Computed values

Rh2MnSb (I4/mmm)
functional: DFT-r2SCAN
modulus of rigidity (G): 75 GPa
elastic modulus: 198 GPa

Hf2 N3 Y2 (R3̄m)
functional: DFT-r2SCAN
modulus of rigidity (G): 128 GPa
elastic modulus: 310 GPa

Mg1 O1 Zr3 (Cmcm)
functional: DFT-PBEsol
modulus of rigidity (G): 64 GPa
elastic modulus: 160 GPa

Mg1 Si23 (Pm3̄n)
functional: DFT-r2SCAN
modulus of rigidity (G): 50 GPa
elastic modulus: 124 GPa

Fe48 Sn15 Zn1 (Fmm2)
functional: DFT-r2SCAN
modulus of rigidity (G): 52 GPa
elastic modulus: 138 GPa

Al1 Pt1 Sc1 (Pnma)
functional: DFT-r2SCAN
modulus of rigidity (G): 36 GPa
elastic modulus: 100 GPa

Mn3 Na2 O7 (P1̄)
functional: r2SCAN+U
modulus of rigidity (G): 34 GPa
elastic modulus: 90 GPa

Ag1 Al1 Ge1 Se4 (I4̄)
functional: r2SCAN+rVV10
modulus of rigidity (G): 15 GPa
elastic modulus: 41 GPa

PbZrO4 (I41/a)
functional: DFT-r2SCAN
modulus of rigidity (G): 42 GPa
elastic modulus: 116 GPa

Ca1 O11 Ti5 (P2₁/c)
functional: DFT-r2SCAN
modulus of rigidity (G): 62 GPa
elastic modulus: 160 GPa

O10 Sn4 Zr1 (P1̄)
functional: DFT-r2SCAN
modulus of rigidity (G): 97 GPa
elastic modulus: 252 GPa

TiRu4Al3 (I4/mmm)
functional: DFT-r2SCAN
modulus of rigidity (G): 114 GPa
elastic modulus: 291 GPa

Cs1 Sc3 Te4 (P6₃/mmc)
functional: r2SCAN+rVV10
modulus of rigidity (G): 24 GPa
elastic modulus: 62 GPa

Al1 Hg1 In1 O4 (Imma)
functional: DFT-r2SCAN
modulus of rigidity (G): 58 GPa
elastic modulus: 154 GPa

Al7 Co1 Gd8 O24 (P1̄)
functional: DFT-r2SCAN
modulus of rigidity (G): 120 GPa
elastic modulus: 300 GPa

MgB2O4 (Pbcn)
functional: DFT-r2SCAN
modulus of rigidity (G): 25 GPa
elastic modulus: 67 GPa

KNaO (P4/nmm)
functional: r2SCAN+rVV10
modulus of rigidity (G): 21 GPa
elastic modulus: 53 GPa

Tb3Pt4Ga4 (Immm)
functional: DFT-r2SCAN
modulus of rigidity (G): 31 GPa
elastic modulus: 87 GPa

Zr3N (R-3c)
functional: DFT-r2SCAN
modulus of rigidity (G): 69 GPa
elastic modulus: 179 GPa

Ag1 Te1 Y4 (Pnma)
functional: r2SCAN+rVV10
modulus of rigidity (G): 28 GPa
elastic modulus: 73 GPa

ordered TiGe₀.₅Si₀.₅ (P2₁/m)
functional: DFT-r2SCAN
modulus of rigidity (G): 91 GPa
elastic modulus: 226 GPa

Cu1 O1 Ti3 (Cmcm)
functional: r2SCAN+rVV10
modulus of rigidity (G): 96 GPa
elastic modulus: 244 GPa

Cu1 Hf4 N3 (R3̄m)
functional: DFT-r2SCAN
modulus of rigidity (G): 118 GPa
elastic modulus: 297 GPa

MgCdSe2 (P-4m2)
functional: DFT-r2SCAN
modulus of rigidity (G): 16 GPa
elastic modulus: 44 GPa

B6 Ni20 Ti3 (Fm3̄m)
functional: DFT-r2SCAN
modulus of rigidity (G): 101 GPa
elastic modulus: 266 GPa

Ag1 Pt4 Tb1 (F4̄3m)
functional: DFT-r2SCAN
modulus of rigidity (G): 78 GPa
elastic modulus: 207 GPa

Ca1 Cu4 Zn8 (I4/mmm)
functional: DFT-r2SCAN
modulus of rigidity (G): 33 GPa
elastic modulus: 88 GPa

Ba2ZnP2 (Ibam)
functional: DFT-r2SCAN
modulus of rigidity (G): 23 GPa
elastic modulus: 58 GPa

N3 Y4 Zn1 (P6₃/mmc)
functional: DFT-r2SCAN
modulus of rigidity (G): 66 GPa
elastic modulus: 165 GPa

Pb3 Sn1 Zr5 (P6₃/mcm)
functional: DFT-r2SCAN
modulus of rigidity (G): 63 GPa
elastic modulus: 156 GPa

LiCa2Cu2 (Cmmm)
functional: r2SCAN+rVV10
modulus of rigidity (G): 15 GPa
elastic modulus: 39 GPa

D023-ZrGa₃ (I4/mmm)
functional: DFT-r2SCAN
modulus of rigidity (G): 77 GPa
elastic modulus: 187 GPa